| Crystal | Symmetry | Theory | Energy of mixing from GaAlAsSb and GaInAsSb in the P2/m structure [meV/atom] |
|---|---|---|---|
| Ga₄Al₃InAs₄Sb₄ | Cm | PBEsol | 0.410 |